{"formula": "Sn2ZnLa3", "sg": "No. 62", "xc": "r2SCAN meta-GGA", "density of electronic states at ε_F [per eV per atom]": 0.38}
{"formula": "BiCs5H2", "sg": "No. 63", "xc": "r2SCAN+rVV10", "computed bandgap [eV]": 0.96}